RuO2 (P42/mnm), +0.75% uniaxial strain along [110] | DFT (PBE) | density of states within about 0.2 eV of the Fermi level 0.568 states/eV per atom | energy relative to the unstrained cell 0.811 meV/atom | uniaxial stress, positive in tension 3.045 GPa
zinc-blende ZnO, at 12 GPa | DFT (PBEsol) | elastic constant C44 49.30 GPa | Poisson's ratio (Hill average) 0.434 | longitudinal speed of sound in a polycrystal 6.186 km/s | transverse speed of sound in a polycrystal 2.112 km/s | elastic Debye temperature 321.7 K [expt.: ZnO (P63mc) at ambient pressure: longitudinal speed of sound 6.33 km/s, transverse speed of sound 2.945 km/s (300 K); ZnO (wurtzite, P63mc) at ambient pressure: Poisson's ratio 0.353 (single crystal, 298 K, Hill average from single-crystal constants, ultrasonic pulse), Debye temperature 416 K (extrapolated to 0 K)]
calcium carbodiimide (CaCN2) (R-3m), +1.6% biaxial strain in the (0001) plane | GLLB-SC | mean electron effective mass 0.62 electron masses
zinc-blende ZnS (F-43m) | DFT (PBEsol) | bulk modulus 80 GPa [expt.: bulk modulus 77 GPa (zincblende)]